Computed values

| Formula | Space group | Case | Functional | Remark | Result |
|---|---|---|---|---|---|
| TiSi2O6 | #21 | +1% isotropic strain within the (001) plane | PBE | - | E_strained − E_unstrained 0.924 meV/atom; average in-plane stress (σ_xx + σ_yy)/2 (tensile > 0) 1.103 GPa |
| W3Ge2Si4 | #42 | +1.6% isotropic strain within the (010) plane | PET-MAD-S 1.6 (machine-learned potential) | - | E_strained − E_unstrained 10.34 meV/atom; average in-plane stress (σ_xx + σ_yy)/2 (tensile > 0) 7.299 GPa |
| MoTaN2 | #164 | +0.8% isotropic strain within the (10-10) plane | PET-OMAD-S (machine-learned potential) | - | E_strained − E_unstrained 2.769 meV/atom; average in-plane stress (σ_xx + σ_yy)/2 (tensile > 0) 5.414 GPa |
| B2AsSb | #115 | -2% isotropic strain within the (001) plane | LDA | - | E_strained − E_unstrained 10.61 meV/atom; average in-plane stress (σ_xx + σ_yy)/2 (tensile > 0) -5.639 GPa |
| ZrO2 | Pca21 | +2.4% uniaxial strain along [100], other dimensions held | MACE-MPA-0 (machine-learned potential) | - | E_strained − E_unstrained 6.163 meV/atom; uniaxial stress σ (positive in tension) 6.364 GPa |
| Cd2SeTe | #156 | (0001) biaxial strain, ε_∥ = +2.4%, ε_⊥ = 0 | bond-order (force field) | - | E_strained − E_unstrained 11.14 meV/atom; average in-plane stress (σ_xx + σ_yy)/2 (tensile > 0) 2.275 GPa |
| Ta2O5 | Cmmm | +1.6% biaxial strain in the (001) plane | MACE-MPA-0+D3(BJ) (machine-learned potential) | - | E_strained − E_unstrained 11.22 meV/atom; average in-plane stress (σ_xx + σ_yy)/2 (tensile > 0) 7.716 GPa |
| CdHgSSe | P3m1 | +0.75% uniaxial strain along [11-20] | PET-OMat-S (machine-learned potential) | - | E_strained − E_unstrained 0.216 meV/atom; uniaxial stress σ (positive in tension) 0.325 GPa |
| Hg3CdMg2O6 | #146 | +1% isotropic strain within the (0001) plane | PBE+D4 | doubtful: it includes the strain energy of another functional's geometry | E_strained − E_unstrained -0.346 meV/atom |
| Zn2CdMg2Te5 | #44 | -0.75% isotropic strain within the (010) plane | PBEsol | - | E_strained − E_unstrained 0.804 meV/atom; average in-plane stress (σ_xx + σ_yy)/2 (tensile > 0) -0.548 GPa |
| Zr2TiHfO8 | #2 | +1.5% isotropic strain within the (001) plane | MACE-MPA-0 (machine-learned potential) | - | E_strained − E_unstrained 5.351 meV/atom; average in-plane stress (σ_xx + σ_yy)/2 (tensile > 0) 4.501 GPa |
| PbAlAu2O4 | #187 | +3% isotropic strain within the (0001) plane | PET-OMat-S (machine-learned potential) | - | E_strained − E_unstrained 9.954 meV/atom; average in-plane stress (σ_xx + σ_yy)/2 (tensile > 0) 3.540 GPa |
| BeBr2 | Ibam | -3.6% uniaxial strain along [001], other dimensions held | PBE+D3(BJ) | - | E_strained − E_unstrained 5.704 meV/atom; uniaxial stress σ (positive in tension) -1.830 GPa |
| NbZrHf2O8 | #38 | [001], [010] shear strain component = +1.5% | PBEsol | - | E_strained − E_unstrained 0.228 meV/atom; shear stress 0.389 GPa |
| SnSiO4 | #31 | +0.5% isotropic strain within the (001) plane | rigid-ion Morse (force field) | - | E_strained − E_unstrained 0.634 meV/atom; average in-plane stress (σ_xx + σ_yy)/2 (tensile > 0) 2.000 GPa |
| Hf3ZrO8 | Amm2 | -1.6% uniaxial strain along [010] | LDA | doubtful: it includes the strain energy of another functional's geometry | E_strained − E_unstrained 0.968 meV/atom |
| Ta3Hf2C5 | #166 | +2% isotropic strain within the (0001) plane | SevenNet-l3i5 (machine-learned potential) | - | E_strained − E_unstrained 14.25 meV/atom; average in-plane stress (σ_xx + σ_yy)/2 (tensile > 0) 9.551 GPa |
| CrNaTeS4 | #10 | uniaxial [010] strain of -1.5% | SevenNet-0 (machine-learned potential) | - | E_strained − E_unstrained 0.721 meV/atom; uniaxial stress σ (positive in tension) -0.643 GPa |
| rhombohedral GeTe | - | -0.8% isotropic strain within the (11-20) plane | PBEsol | - | E_strained − E_unstrained 1.171 meV/atom; average in-plane stress (σ_xx + σ_yy)/2 (tensile > 0) -0.839 GPa |
| Ru2RbGe2 | #70 | +1% isotropic strain within the (100) plane | PET-MAD-S 1.6 (machine-learned potential) | - | E_strained − E_unstrained 1.772 meV/atom; average in-plane stress (σ_xx + σ_yy)/2 (tensile > 0) 1.318 GPa |
| NbTaLi2O6 | #146 | [0001], [1-100] shear strain component = +1.2% | PBE | - | E_strained − E_unstrained 0.082 meV/atom; shear stress 0.174 GPa |
| MnGeO3 | #161 | -3.6% isotropic strain within the (0001) plane | rigid-ion Morse (force field) | doubtful | E_strained − E_unstrained 38.77 meV/atom; average in-plane stress (σ_xx + σ_yy)/2 (tensile > 0) -17.92 GPa |
| GeSb2Se4 | - | two-dimensional structure, in-plane ε_xx = ε_yy = +1.5% | rev-vdW-DF2 | - | E_strained − E_unstrained 2.810 meV/atom; average in-plane stress σ_2D (+ tensile, − compressive) 1.521 N/m |
| ZnMg5O6 | #12 | +0.75% isotropic strain within the (010) plane | PBE | - | E_strained − E_unstrained 1.048 meV/atom; average in-plane stress (σ_xx + σ_yy)/2 (tensile > 0) 2.578 GPa |